Computed values

RPBE-D3//r2SCAN+rVV10 predicts that MeNH2 adsorbed on α-cristobalite SiO2(101) with 2.4 OSiMe3 and 2.4 OH per nm² (coverage 0.61 per nm², intact) (remark: not checked against measurements; distant slab atoms move, so it may depend on the cell's size; one of several forms of this termination) has an adsorption energy (negative if bound) of -0.78 eV.
HSE06-D3//r2SCAN+rVV10 gives tBuOH adsorbed on bare α-Al2O3(0001) (coverage 0.73 per nm², intact) an adsorption energy (negative if bound) of -1.93 eV.
r2SCAN+rVV10//rev-vdW-DF2 gives adsorbed F atom on Si-precovered Ru(0001), Si precoverage 15.7 × 10¹⁴ cm⁻² (1.02 nm² cell) (remark: the same calculation in rev-vdW-DF2 missed its lab check on clean surfaces; the layer is metastable) an adsorption energy (negative if bound) of -5.03 eV and a change in adsorption energy from the clean surface (positive if weaker) of -0.81 eV.
RPBE-D3//r2SCAN+rVV10 predicts that CH₄/fluorinated m-HfO₂(1̄11) (18.3 F nm⁻²) (coverage 0.76 per nm², intact) (remark: not checked against measurements; the surface is metastable, as it has a lower form) has an adsorption energy (negative if bound) of -0.17 eV.
r2SCAN+rVV10 gives BF₃ on Si₀.₅Ge₀.₅(100)-(2×1):H, one H on every dimer atom (coverage 0.82 per nm², intact) (remark: not checked against measurements; one random arrangement of the alloy) an adsorption energy (negative if bound) of -0.23 eV.
rev-vdW-DF2 gives Al(CH3)3 adsorbed on Mo(110) precovered with 3.6 CH3 per nm² (1.12 nm² cell) (remark: this method missed its lab check on clean surfaces) an adsorption energy (negative if bound) of -1.47 eV.
vdW-DF2 gives NH₂ adsorbate on a clean CoSi₂(111) substrate ending in a Si/Co/Si trilayer (coverage 0.91 per nm², intact) (remark: not checked against measurements) an adsorption energy (negative if bound) of -2.91 eV.
rev-vdW-DF2 gives CH3CHCH2 adsorbed on N/Ti-terminated TiN(100) (remark: this method missed its lab check) an adsorption energy (negative if bound) of -0.53 eV and a formation energy (against CH4(g) and H2(g)) of 2.30 eV.